Calculated properties

Formula	Symmetry	Case	Theory	Remark	Result
interstitial H in amorphous In-W-Zn oxide (In:W:Zn = 3:1:2)	-	-	HSE06 (relaxed in HSE06) + transition-state theory with r2SCAN prefactors	a learned potential made the glass; the activation energy is too high, to judge by measurements on In-Ga-Zn oxides	standard deviation over samples of E_a for defect diffusion, charge state +1, T from 100 to 400 °C 0.17 eV
the gas-phase dissociative ionization e⁻ + TaCl4(OSiH3) → TaCl4⁺ + SiH3O + 2 e⁻	-	-	CCSD(T)//ωB97X-D3(BJ)	not checked against measurements	thermochemical threshold at 0 K 11.96 eV
the aqueous oxidation of the Ge-Ge bond of Ge(OGeH3)2(GeH3)-GeH3 (a cluster model of germanium under its native oxide) by H2O2	-	3 further explicit waters, etchant at 1 mol/L, an alternative to the lowest path found, multistep oxidation	LC-ωPBE-D3(BJ)/SMD//B3LYP-D4	this method missed its lab check; ωB97M-V's barriers for Ge and SiGe are far above those from measured etch rates	ΔG‡(25 °C, largest rise from reactants or any earlier minimum) 163.1 kJ mol⁻¹
Ti2AlC	P63/mmc	interstitial Cl, most stable site, Cl next to 2 Ti and 3 Al	r²SCAN	-	smallest ħω of the three localized Cl modes in a rigid host lattice 28 meV; Cl vibrational energy ħω (middle of three modes, frozen host lattice) 28 meV; highest vibrational mode energy ħω of Cl (host atoms fixed) 47 meV